Simulation summary

- orthorhombic Pt₅Sn in Cmmm, (1 0 0) facet, 10.0 Å slab: optB86b-vdW E_vac − EF 5.39 eV
- La3CoAl3Sn2 in P-62m, (10-10) surface, 19.2 Å film: LDA E_vac − EF 3.36 eV
- hexagonal MoNi₅ in P-62m, (10-10) facet, 15.1 Å slab: HSE06 E_vac − EF 4.74 eV
- BaSrF2 in R-3m, (11-20) surface, 6.6 Å film: HISS+SOC E_vac − EF 2.08 eV
- tetragonal Co₂MgNb in P4/mmm, (1 1 0) facet, 8.6 Å slab: LDA E_vac − EF 4.49 eV
- cubic MoPtTiV in F-43m, (1 1 0) facet, 6.5 Å slab: PBEsol E_vac − EF 4.67 eV
- Nb2Mn3Al in P63/mmc, (10-10) surface, 4.2 Å film: HSE06 (remark: doubtful) E_vac − EF 4.00 eV
- tetragonal Mg₂Rh₂Si in P4/mbm, (1 0 0) facet, 9.1 Å slab: LDA E_vac − EF 3.94 eV
- hexagonal CuPd₃ in P6₃/mmc, (0001) facet, 11.1 Å slab: PBEsol E_vac − EF 5.26 eV
- orthorhombic Al₃Ta₂ in Fdd2, (1 0 0) facet, 9.1 Å slab: r²SCAN+SOC E_vac − EF 4.27 eV
- Ni₃Sr₂, thin (100)-oriented layer, thickness: approx. 8 Å: r2SCAN (remark: doubtful: the cells may be in different spin or electronic states, so their differences needn't come from the stated change) E_vac − EF 2.74 eV
- Au₂Pt₃, thin (0001)-oriented layer, ~12 Å slab cut parallel to {111} of the cubic parent structure, with Cu occupying the outermost Pt sites: PBEsol+SOC (remark: doubtful) E_vac − EF 4.78 eV
- BiCuSeTe, neutral Se-on-Cu antisite in a sheet, calculated in a cell of 32 atoms: PBEsol (remark: doubtful) E_vac − EF 4.73 eV
- Ir₄NiRh₄, thin (110)-oriented layer, slab thickness of about 11 Å, indexed in the ordered cell, Ir atoms nearest the surface replaced with Pt: PBEsol E_vac − EF 5.34 eV
- rhombohedral Ga₂In₂STe₃ in R3m, (11-20) facet, 10.4 Å slab: HSE06 E_vac − EF 4.45 eV
- tetragonal Al₅Co₂IrNi₂ in P4mm, (1 1 0) facet, 6.1 Å slab: r²SCAN+rVV10 E_vac − EF 4.96 eV